DFT results

Compound  Symmetry  System  Functional  Remark  Surface energy [J/m2]
Al3PAs2  P3m1  (11-20) surface, 4.0 Å film  PBE+D3  doubtful: it includes the strain energy of another functional's geometry  0.81
RuCoNiSi6 (100)  Imm2, No. 44  t_film = 3.8 Å  PET-OMat-S (machine-learned potential)  -  1.39
Hf2Zr2C3N (11-20)  R-3m, No. 166  t_film = 8.2 Å  r2SCAN+rVV10  doubtful: it includes the strain energy of another functional's geometry  3.78
SnGeO4  Cmmm  (100) surface, 9.7 Å film  rigid-ion Morse (force field)  -  2.15
HfTiC2  P4/mmm  (110) surface, 8.9 Å film  PBE  doubtful: it includes the strain energy of another functional's geometry  1.62
YSc5N6 (100)  C2/m, No. 12  t_film = 13.8 Å  PBE  -  1.31
Re2AlB2 (110)  Cmmm, No. 65  t_film = 5.9 Å  LDA  doubtful: it includes the strain energy of another functional's geometry  3.26
rutile chromium dioxide (100)  P42/mnm, No. 136  t_film = 11.0 Å  PET-OMat-S (machine-learned potential)  -  1.21
TaNb4Ru5 (100)  C2/m, No. 12  t_film = 19.9 Å  SevenNet-0 (machine-learned potential)  -  1.52
Ru2PtNi (110)  Pmmm, No. 47  t_film = 6.5 Å  r2SCAN  -  2.12
NaLiAsPN4 (100)  I-4, No. 82  t_film = 4.9 Å  PET-MAD-S 1.6 (machine-learned potential)  -  1.50
Li2TiF6 (lithium hexafluorotitanate)  P42/mnm, No. 136  (001) slab, t_film = 13.6 Å  r2SCAN+D3(BJ)-ATM  -  0.40